DFT results

With scalar-relativistic LDA, we obtain for an isolated Zn⁰–Kr⁰ atom pair (lowest state found, E(AB) − E(A) − E(B)) (remark: not checked against measurements) an interaction energy (0.25 Å apart) of 10928.0 eV, an interaction energy (0.3 Å apart) of 7129.5 eV, an interaction energy (0.35 Å apart) of 4727.1 eV, an interaction energy (0.4 Å apart) of 3287.0 eV, an interaction energy (0.45 Å apart) of 2359.6 eV and an interaction energy (0.5 Å apart) of 1717.7 eV.

Calculations on an isolated N⁰–I⁰ atom pair (lowest state found, E(AB) − E(A) − E(B)) with scalar-relativistic LDA (remark: not checked against measurements) yield an interaction energy (0.2 Å apart) of 6922.2 eV, an interaction energy (0.25 Å apart) of 4276.0 eV, an interaction energy (0.3 Å apart) of 2812.5 eV, an interaction energy (0.35 Å apart) of 1957.6 eV, an interaction energy (0.4 Å apart) of 1417.1 eV and an interaction energy (0.45 Å apart) of 1042.2 eV.

With scalar-relativistic r²SCAN, we obtain for an isolated Co⁰–Tc⁰ atom pair (lowest state found, E(AB) − E(A) − E(B)) (remark: not checked against measurements) an interaction energy (0.25 Å apart) of 11727.9 eV, an interaction energy (0.3 Å apart) of 7526.8 eV, an interaction energy (0.35 Å apart) of 5045.4 eV, an interaction energy (0.4 Å apart) of 3508.9 eV, an interaction energy (0.45 Å apart) of 2499.1 eV and an interaction energy (0.5 Å apart) of 1828.8 eV.

With scalar-relativistic Hartree-Fock, we obtain for an isolated Ne⁰–W⁰ atom pair (lowest state found, E(AB) − E(A) − E(B)) (remark: not checked against measurements) an interaction energy (0.25 Å apart) of 7070.1 eV, an interaction energy (0.3 Å apart) of 4543.7 eV, an interaction energy (0.35 Å apart) of 3013.8 eV, an interaction energy (0.4 Å apart) of 2081.4 eV, an interaction energy (0.45 Å apart) of 1484.8 eV and an interaction energy (0.5 Å apart) of 1081.0 eV.

Calculations on an isolated Ga⁰–Lu⁰ atom pair (lowest state found, E(AB) − E(A) − E(B)) with scalar-relativistic Hartree-Fock (remark: not checked against measurements) yield an interaction energy (1.4 Å apart) of 31.86 eV, an interaction energy (1.5 Å apart) of 21.85 eV, an interaction energy (1.6 Å apart) of 15.19 eV, an interaction energy (1.8 Å apart) of 7.495 eV, an interaction energy (2 Å apart) of 3.283 eV and an interaction energy (2.2 Å apart) of 0.957 eV.

Calculations on an isolated V⁰–Ru⁰ atom pair (lowest state found, E(AB) − E(A) − E(B)) with scalar-relativistic r²SCAN (remark: not checked against measurements; r2SCAN's free V atom has a configuration that isn't the lowest in CCSD(T)) yield an interaction energy (0.9 Å apart) of 166.5 eV, an interaction energy (1 Å apart) of 96.06 eV, an interaction energy (1.1 Å apart) of 54.87 eV, an interaction energy (1.2 Å apart) of 30.13 eV, an interaction energy (1.3 Å apart) of 14.89 eV and an interaction energy (1.4 Å apart) of 5.816 eV.

Calculations on an isolated Tc⁰–Ba⁰ atom pair (lowest state found, E(AB) − E(A) − E(B)) with scalar-relativistic MP2 (remark: not checked against measurements; less sure, as one determinant describes the pair poorly) yield an interaction energy (0.6 Å apart) of 1877.9 eV, an interaction energy (2 Å apart) of -0.031 eV and an interaction energy (2.2 Å apart) of -0.558 eV.

Calculations on an isolated pair of neutral Te and Re atoms (lowest electronic state found, relative to the separate atoms) with scalar-relativistic PBE0 (remark: not checked against measurements) yield an interaction energy (0.4 Å apart) of 8431.3 eV, an interaction energy (0.45 Å apart) of 5839.5 eV, an interaction energy (0.5 Å apart) of 4179.9 eV, an interaction energy (0.6 Å apart) of 2298.9 eV, an interaction energy (0.7 Å apart) of 1318.9 eV and an interaction energy (0.8 Å apart) of 780.4 eV.

Calculations on an isolated Si⁰–Au⁰ atom pair (lowest state found, E(AB) − E(A) − E(B)) with scalar-relativistic MP2 (remark: not checked against measurements) yield an interaction energy (0.5 Å apart) of 1594.8 eV, an interaction energy (0.6 Å apart) of 886.5 eV, an interaction energy (0.7 Å apart) of 528.0 eV, an interaction energy (0.8 Å apart) of 327.7 eV, an interaction energy (0.9 Å apart) of 204.8 eV and an interaction energy (1 Å apart) of 126.9 eV.

With scalar-relativistic PBE0, we obtain for an isolated Mo⁰–Ta⁰ atom pair (lowest state found, E(AB) − E(A) − E(B)) (remark: not checked against measurements) an interaction energy (0.35 Å apart) of 10255.3 eV, an interaction energy (0.4 Å apart) of 7023.8 eV, an interaction energy (0.45 Å apart) of 4916.7 eV, an interaction energy (0.5 Å apart) of 3456.0 eV, an interaction energy (0.6 Å apart) of 1816.4 eV and an interaction energy (0.7 Å apart) of 1030.4 eV.

With scalar-relativistic Hartree-Fock, we obtain for an isolated Ni⁰–Kr⁰ atom pair (lowest state found, E(AB) − E(A) − E(B)) (remark: not checked against measurements) an interaction energy (0.6 Å apart) of 906.7 eV, an interaction energy (0.7 Å apart) of 532.9 eV, an interaction energy (0.8 Å apart) of 304.0 eV, an interaction energy (0.9 Å apart) of 178.0 eV, an interaction energy (1 Å apart) of 109.3 eV and an interaction energy (1.1 Å apart) of 70.05 eV.

With scalar-relativistic ωB97M-V, we obtain for an isolated Ca⁰–Nb⁰ atom pair (lowest state found, E(AB) − E(A) − E(B)) (remark: not checked against measurements) an interaction energy (0.6 Å apart) of 843.2 eV, an interaction energy (0.7 Å apart) of 513.9 eV, an interaction energy (0.8 Å apart) of 316.7 eV, an interaction energy (0.9 Å apart) of 195.7 eV, an interaction energy (1 Å apart) of 125.6 eV and an interaction energy (1.1 Å apart) of 82.06 eV.